SrAgSn3 (I4mm), (110) surface plane by r²SCAN+rVV10 -> workfunction 3.70 eV
ZnIn2SnP4 (I-42m), B_P center by the study of a defect (r²SCAN, against HSE06's band edges) -> formation energy of the defect with the Fermi level at mid-gap, under growth conditions that favour it 3.13 eV
Mg8In8OSe16S3 (P-3m1) by HSE06+D3 -> calculated E_gap with SO coupling 1.46 eV, calculated density 4.94 g/cm3, energy relative to the most stable decomposition products 116 meV/atom
BaScCl5 (C2/c), (131) surface plane by r2SCAN meta-GGA -> E_vac − E_VBM 7.61 eV
Ta4Ni3 (P6/mmm) by r2SCAN meta-GGA -> total magnetic moment per atom 0.00 Bohr magnetons per atom
Ni3(BO3)2 (Pnnm), neutral O vacancy by r2SCAN meta-GGA -> net magnetic moment of the vacancy supercell relative to the pristine supercell 0.00 μ_B
Sc11Ga20MoO48 (P1) by r2SCAN meta-GGA -> average volume per atom 10.7 A^3/atom
Cu17Sn2 (R-3m) by r2SCAN meta-GGA -> total magnetic moment per atom 0.00 Bohr magnetons per atom